HSE06 + Boltzmann transport with a constant mean free path run on Cs7O in P-6m2, r2SCAN structure (remark: the same calculation in r2SCAN missed its lab check) finished: Hall carrier density at 295 K from the absolute value of the average Hall coefficient = 0.524 ×10²² cm⁻³, μ_Hall/ℓ (T = 295 K, MFP ℓ in nm) = 1.83 cm2/V·s
PBEsol + Boltzmann transport with a constant mean free path run on L12 LuPt3 in Pm-3m, r2SCAN structure (remark: the same calculation in r2SCAN missed its lab check) finished: Hall carrier density at 295 K from the absolute value of the average Hall coefficient = 1.91 ×10²² cm⁻³, μ_Hall/ℓ (T = 295 K, MFP ℓ in nm) = 3.13 cm2/V·s
PBEsol + Boltzmann transport with a constant mean free path run on In5Bi3 in I4/mcm, r2SCAN structure (remark: the same calculation in r2SCAN missed its lab check; without dispersion, so weakly bound layers or chains may lie too far apart; may not be converged) finished: Hall carrier density at 295 K from the absolute value of the average Hall coefficient = 2.87 ×10²² cm⁻³, μ_Hall/ℓ (T = 295 K, MFP ℓ in nm) = 1.22 cm2/V·s
r2SCAN + Boltzmann transport with a constant mean free path run on SnNb3S6 in P63/mcm, r2SCAN structure (remark: this method missed its lab check; so anisotropic that a polycrystal's value can lie far from the mean; numerically unsure, as it hardly conducts in one direction) finished: Hall carrier density at 295 K from the absolute value of the average Hall coefficient = 0.424 ×10²² cm⁻³
r2SCAN + Boltzmann transport with a constant mean free path run on La6Ge3I5 in C2/m, r2SCAN structure, axes b < c < a (remark: this method missed its lab check; without dispersion, so weakly bound layers or chains may lie too far apart; so anisotropic that a polycrystal's value can lie far from the mean) finished: Hall carrier density at 295 K from the absolute value of the average Hall coefficient = 0.257 ×10²² cm⁻³, μ_Hall/ℓ (T = 295 K, MFP ℓ in nm) = 3.35 cm2/V·s
PBEsol + Boltzmann transport with a constant mean free path run on Ba2BiSb2 in Immm, r2SCAN structure, axes a < b < c (remark: the same calculation in r2SCAN missed its lab check; without dispersion, so weakly bound layers or chains may lie too far apart; so anisotropic that a polycrystal's value can lie far from the mean) finished: Hall carrier density at 295 K from the absolute value of the average Hall coefficient = 0.570 ×10²² cm⁻³, μ_Hall/ℓ (T = 295 K, MFP ℓ in nm) = 4.02 cm2/V·s
r2SCAN with spin–orbit coupling + Boltzmann transport with a constant mean free path run on α-ZrSi in Pnma, r2SCAN structure, axes b < c < a (remark: the same calculation in r2SCAN missed its lab check) finished: Hall carrier density at 295 K from the absolute value of the average Hall coefficient = 0.651 ×10²² cm⁻³, μ_Hall/ℓ (T = 295 K, MFP ℓ in nm) = 3.00 cm2/V·s
r2SCAN + Boltzmann transport with a constant mean free path run on SrIrP in P213, r2SCAN structure (remark: this method missed its lab check) finished: Hall carrier density at 295 K from the absolute value of the average Hall coefficient = 0.644 ×10²² cm⁻³, μ_Hall/ℓ (T = 295 K, MFP ℓ in nm) = 2.55 cm2/V·s
r2SCAN with spin–orbit coupling + Boltzmann transport with a constant mean free path run on FeB-type hafnium monosilicide in Pnma, r2SCAN structure, axes b < c < a (remark: the same calculation in r2SCAN missed its lab check) finished: Hall carrier density at 295 K from the absolute value of the average Hall coefficient = 0.357 ×10²² cm⁻³, μ_Hall/ℓ (T = 295 K, MFP ℓ in nm) = 4.34 cm2/V·s
r2SCAN + Boltzmann transport with a constant mean free path run on Nb2GaC MAX phase in P63/mmc, r2SCAN structure (remark: this method missed its lab check; so anisotropic that a polycrystal's value can lie far from the mean) finished: Hall carrier density at 295 K from the absolute value of the average Hall coefficient = 14.0 ×10²² cm⁻³, μ_Hall/ℓ (T = 295 K, MFP ℓ in nm) = 0.337 cm2/V·s
LAK + Boltzmann transport with a constant mean free path run on ZrIr3B4 in P63/m, r2SCAN structure (remark: the same calculation in r2SCAN missed its lab check; so anisotropic that a polycrystal's value can lie far from the mean) finished: Hall carrier density at 295 K from the absolute value of the average Hall coefficient = 2.85 ×10²² cm⁻³, μ_Hall/ℓ (T = 295 K, MFP ℓ in nm) = 1.14 cm2/V·s
LAK + Boltzmann transport with a constant mean free path run on Al5W in P6322, r2SCAN structure (remark: the same calculation in r2SCAN missed its lab check) finished: Hall carrier density at 295 K from the absolute value of the average Hall coefficient = 1.63 ×10²² cm⁻³, μ_Hall/ℓ (T = 295 K, MFP ℓ in nm) = 1.58 cm2/V·s